Benchmark for Na3Mn5Si8O24 (C2/m)

Density. Calculations give 3.49 g/cm³ with r2SCAN+U+rVV10. In the lab it is 3.52 g/cm³ (ungarettiite, single crystal, measured specific gravity) and 3.45 g/cm³ (ungarettiite, single crystal, from X-ray cell).